Computed values

In the lab, Al6C3N2 (R-3m) shows a = 3.248 Å. We ran PBEsol on Al₆C₃N₂ (space group R3̄m) and found that its a-axis length is 3.259 Å and its length of lattice vector c is 40.32 Å. When the Ga(B) defect in Al₆BAs₇ (space group R3m) (1 out of 4) is calculated with r²SCAN, the a-axis length is 3.957 Å, the length of lattice vector c is 67.92 Å, the mean shortest interatomic distance from the doping site is 2.409 Å and the relative change in volume per atom is 1.261 %. We ran r²SCAN on the Zn(Ir) defect (site 1 of 2) in NbIr (space group Pmma) (1 out of 12) and found that its a-axis length is 13.73 Å, its lattice constant b is 2.857 Å, its length of lattice vector c is 4.846 Å, its mean dopant-site bond length (CN = 12) is 2.825 Å and its relative change in volume per atom is -0.077 %. We ran r²SCAN on V₂PdAuS₄ (space group P3̄m1) and found that its a-axis length is 3.176 Å and its length of lattice vector c is 15.01 Å. We ran r²SCAN on Sr2Au4ZnGe3 (space group P-4m2) and found that its a-axis length is 4.487 Å and its length of lattice vector c is 10.58 Å. In experiments on Nb2GaC (P63/mmc), a = 3.131 Å (Cr2AlC type). We ran r²SCAN on Nb2GaC MAX phase (space group P63/mmc) and found that its a-axis length is 3.139 Å and its length of lattice vector c is 13.55 Å. We ran r²SCAN on the Na(Cd) defect in cadmium tin diphosphide chalcopyrite (1 out of 10) and found that its a-axis length is 5.957 Å, its length of lattice vector c is 11.57 Å, its mean dopant-site bond length (CN = 4) is 2.676 Å and its relative change in volume per atom is 0.593 %. When the Pb(Hg) defect in wurtzite-stannite Cu₂HgSiS₄ (1 out of 4) is calculated with r²SCAN, the a-axis length is 7.795 Å, the lattice constant b is 6.395 Å, the length of lattice vector c is 6.273 Å, the mean dopant-site bond length (CN = 4) is 2.813 Å and the relative change in volume per atom is 1.714 %. When Sb substituting for S (site 2 of 3) in Mg2Pb4S3Se3 (space group P1) (1 in 6) is calculated with r²SCAN, the a-axis length is 4.122 Å, the lattice constant b is 7.127 Å, the length of lattice vector c is 11.15 Å, the mean dopant-site bond length (CN = 6) is 3.060 Å and the relative change in volume per atom is 1.625 %. We ran r²SCAN on InNH5OF4 (space group P-1) (remark: doubtful) and found that its a-axis length is 5.753 Å and its lattice constant b is 6.190 Å. We ran r²SCAN on In substituting for Ti in Ti2GaN (space group P63/mmc) (1 in 16) and found that its a-axis length is 3.014 Å, its length of lattice vector c is 13.37 Å, its mean dopant-site bond length (CN = 3) is 2.463 Å and its relative change in volume per atom is 1.905 %. We ran r²SCAN on La₂Ru₃RhGe₄ (space group P4̄m2) and found that its a-axis length is 4.278 Å and its length of lattice vector c is 10.27 Å. When the Ca(Ag) defect (site 1 of 2) in Ag₂CuAsS₄ (space group I4̄) (1 out of 10) is calculated with r²SCAN, the a-axis length is 5.726 Å, the length of lattice vector c is 10.44 Å, the mean dopant-site bond length (CN = 4) is 2.703 Å and the relative change in volume per atom is 2.003 %. We ran r²SCAN on the La(Y) defect in Y₂PdGa (space group Fm3̄m) (1 out of 16) and found that its a-axis length is 7.114 Å, its mean dopant-site bond length (CN = 8) is 3.197 Å and its relative change in volume per atom is 1.125 %. When YAu₂GaAl (space group P4/nmm) is calculated with r²SCAN, the a-axis length is 4.279 Å and the length of lattice vector c is 10.65 Å. When Fe₁₃Co₃ (space group P4/mmm) is calculated with r²SCAN, the a-axis length is 5.695 Å and the length of lattice vector c is 5.696 Å. When the Cu(Cr) defect (12-fold site) in elemental chromium (Cr) (space group Pm3̄n) (1 out of 32) is calculated with r²SCAN, the a-axis length is 4.507 Å, the mean dopant-site bond length (CN = 12) is 2.531 Å and the relative change in volume per atom is -0.116 %. When the In(Mg) defect in ordered Mg₀.₅Zn₀.₅Sc₂Ag (space group R3̄m) (1 out of 4) is calculated with r²SCAN, the a-axis length is 4.863 Å, the length of lattice vector c is 23.80 Å, the mean dopant-site bond length (CN = 14) is 3.199 Å and the relative change in volume per atom is 0.008 %. When the Zr(Ta) defect (site 2 of 2) in Ta₄VMoC₄ (space group P1̄) (1 out of 12) is calculated with r²SCAN, the a-axis length is 3.116 Å, the lattice constant b is 5.404 Å, the length of lattice vector c is 7.525 Å, the mean dopant-site bond length (CN = 3) is 2.210 Å and the relative change in volume per atom is 1.164 %. We ran HSE06 on CsRb3K2Bi2 (space group P3m1) and found that its a-axis length is 6.318 Å and its length of lattice vector c is 11.71 Å. We ran r2SCAN+D3(BJ) on the Pb(Sb) defect (3-fold site) in YSb₄Te₇ (space group P3̄m1) (1 out of 12) and found that its a-axis length is 4.336 Å, its length of lattice vector c is 24.36 Å, its mean dopant-site bond length (CN = 3) is 3.162 Å and its relative change in volume per atom is 0.989 %. When the Lu(Mg) defect (4-fold site) in dimagnesium silicate (Mg₂SiO₄) (space group Cmc2₁) (1 out of 12) is calculated with r²SCAN, the a-axis length is 2.821 Å, the lattice constant b is 9.527 Å, the length of lattice vector c is 9.433 Å, the mean dopant-site bond length (CN = 4) is 2.196 Å and the relative change in volume per atom is 4.446 %. We ran r²SCAN on Ta₃Ru₄Al (space group P4/mmm) and found that its a-axis length is 3.071 Å and its length of lattice vector c is 12.88 Å. We ran r²SCAN on Mn substituting for Fe in calcite-type FeBO3 (space group R-3c) (1 in 8) and found that its a-axis length is 4.619 Å, its length of lattice vector c is 14.44 Å, its mean dopant-site bond length (CN = 6) is 1.992 Å and its relative change in volume per atom is -0.271 %.